DFT results

[LDA on r2SCAN+rVV10 geometries] unsupported 6-cation-layer Hf0.5Zr0.5O2 (-111) slab cleaved from the monoclinic P21/c phase, Hf and Zr in alternate planes, with 2 H2O taken up on each face, doped with 2 Gd for Hf and 1 O vacancy per 44 Å² cell, dopants in the outermost cation layer at the face with the higher vacuum level before doping (remark: the same calculation in r2SCAN+rVV10 missed its lab check): segregation energy E_seg relative to the centre of the film (negative if favourable) = -0.884 eV per Gd